{"compound": "BaCd(SeO₃)₂", "space_group": "Pnma, no. 62", "method": "DFT (r2SCAN)", "hole effective mass along [100] [mₑ]": 1.3, "effective hole mass along the crystallographic c axis [mₑ]": 3.7, "m*_h,b [mₑ]": 14}
{"compound": "NaLi₂NpS₄", "space_group": "I4̄m2, no. 119", "method": "DFT (r2SCAN)", "in-plane (ab) hole effective mass [mₑ]": 2.7, "effective hole mass along the crystallographic c axis [mₑ]": 6.6}
{"compound": "BaSe3", "space_group": "Pc", "method": "r2SCAN+rVV10", "hole effective mass at 3° from the a axis [mₑ]": 0.32, "hole mass 3° off the ab-plane normal [mₑ]": 1.4, "m*_h,b [mₑ]": 4.2}
{"compound": "CsHgIBr₂", "space_group": "P2₁/m, no. 11", "method": "r2SCAN+rVV10", "effective hole mass along the crystallographic c axis [mₑ]": 0.61, "m_h* normal to the bc plane [mₑ]": 3.7, "m*_h,b [mₑ]": 20}
{"compound": "Li₂Mn(SO₄)₂·2H₂O", "space_group": "P2₁/c, no. 14", "method": "r2SCAN+U+rVV10", "hole effective mass at 2° from the a axis [mₑ]": 20}
{"compound": "Ca₃Fe₄V₆O₂₄", "space_group": "P1̄, no. 2", "method": "r2SCAN+U", "hole mass m_h at 14 degrees from [11̄0] [mₑ]": 11, "m_h* (19° from c) [mₑ]": 31, "hole mass m_h at 25 degrees from [110] [mₑ]": 38}
{"compound": "stannite-type copper zinc silicon sulfide", "method": "DFT (r2SCAN)", "in-plane (ab) hole effective mass [mₑ]": 1.0, "effective hole mass along the crystallographic c axis [mₑ]": 0.91}
{"compound": "Mg₂MnO₄", "space_group": "Cmmm, no. 65", "method": "r2SCAN+U", "effective hole mass along the crystallographic c axis [mₑ]": 3.3, "m*_h,b [mₑ]": 5.4, "hole effective mass along [100] [mₑ]": 7.6}
{"compound": "LiCa₂NpO₆", "space_group": "R3, no. 146", "method": "DFT (r2SCAN)", "in-plane (ab) hole effective mass [mₑ]": 3.9, "effective hole mass along the crystallographic c axis [mₑ]": 3.8}
{"compound": "BaCaMgTe₃", "space_group": "Cmcm, no. 63", "method": "r2SCAN+rVV10", "effective hole mass along the crystallographic c axis [mₑ]": 0.31, "hole effective mass along [100] [mₑ]": 1.3, "m*_h,b [mₑ]": 2.8}
{"compound": "C₁₆H₁₄Cu₂I₂S₂", "space_group": "P1̄, no. 2", "method": "r2SCAN+rVV10", "hole mass m_h at 16 degrees from [11̄0] [mₑ]": 17, "hole mass m_h at 30 degrees from [110] [mₑ]": 25}
{"compound": "C₅H₁₂ClN", "space_group": "P2₁/c, no. 14", "method": "r2SCAN+rVV10", "m*_h,b [mₑ]": 4.9, "hole effective mass at 17° from the a axis [mₑ]": 10, "hole mass 17° off the ab-plane normal [mₑ]": 25}
{"compound": "Ca₃GaN₃", "space_group": "Cmcm, no. 63", "method": "DFT (r2SCAN)", "m*_h,b [mₑ]": 0.32, "effective hole mass along the crystallographic c axis [mₑ]": 1.2, "hole effective mass along [100] [mₑ]": 8.0}
{"compound": "Rb₂SrCuCl₅", "space_group": "Cmc2₁, no. 36", "method": "r2SCAN+rVV10", "hole effective mass along [100] [mₑ]": 2.0, "effective hole mass along the crystallographic c axis [mₑ]": 5.1}
{"compound": "BaCo(SeO₃)₂", "space_group": "C2/c, no. 15", "method": "r2SCAN+U", "hole effective mass at 9° from the a axis [mₑ]": 20, "m*_h,b [mₑ]": 29}
{"compound": "Ag₂SnSe₃", "space_group": "Cmc2₁, no. 36", "method": "r2SCAN+rVV10", "effective hole mass along the crystallographic c axis [mₑ]": 0.82, "m*_h,b [mₑ]": 1.2, "hole effective mass along [100] [mₑ]": 2.6}
{"compound": "Mg₂ScCr₃Se₈", "space_group": "R3̄m, no. 166", "method": "DFT (r2SCAN)", "in-plane (ab) hole effective mass [mₑ]": 2.3, "effective hole mass along the crystallographic c axis [mₑ]": 0.71}
{"compound": "Fr₂Al₂As₂O₇", "space_group": "Imm2, no. 44", "method": "DFT (r2SCAN)", "m*_h,b [mₑ]": 3.4, "hole effective mass along [100] [mₑ]": 6.8, "effective hole mass along the crystallographic c axis [mₑ]": 29}
{"compound": "BiHfNbO₆", "space_group": "P4₂nm, no. 102", "method": "DFT (r2SCAN)", "in-plane (ab) hole effective mass [mₑ]": 1.0, "effective hole mass along the crystallographic c axis [mₑ]": 1.7}
{"compound": "C7H9BO3", "space_group": "P21/c", "method": "r2SCAN+rVV10", "m*_h,b [mₑ]": 4.7}
{"compound": "Cu₂HgSiSe₂S₂", "space_group": "C2, no. 5", "method": "DFT (r2SCAN)", "hole mass 19° off the ab-plane normal [mₑ]": 0.41, "m*_h,b [mₑ]": 0.83, "hole effective mass at 19° from the a axis [mₑ]": 2.7}
{"compound": "Sr2ScAlS5", "space_group": "Cmc21", "method": "DFT (r2SCAN)", "m*_h,b [mₑ]": 0.84, "hole effective mass along [100] [mₑ]": 2.8, "effective hole mass along the crystallographic c axis [mₑ]": 3.2}
{"compound": "RuOsTe₄", "space_group": "P2/m, no. 10", "method": "DFT (r2SCAN)", "hole effective mass at 22° from the a axis [mₑ]": 0.34, "m*_h,b [mₑ]": 0.46, "hole mass m_h at 18 degrees from [101̄] [mₑ]": 0.77}
{"compound": "TmPS", "space_group": "Pnma, no. 62", "method": "DFT (r2SCAN)", "hole effective mass along [100] [mₑ]": 0.17, "m*_h,b [mₑ]": 0.31, "effective hole mass along the crystallographic c axis [mₑ]": 20}